Computed values

rhombohedral SrPtAuIn [R3m, rhombohedral]
functional: r2SCAN
partial DOS of Sr 4d states at E_F per eV and Sr atom: 0.28
partial DOS of Pt 5d states at E_F per eV and Pt atom: 0.23
partial DOS of Au 5d states at E_F per eV and Au atom: 0.070
partial DOS of In 5s states at E_F per eV and In atom: 0.063
partial DOS of In 5p states at E_F per eV and In atom: 0.73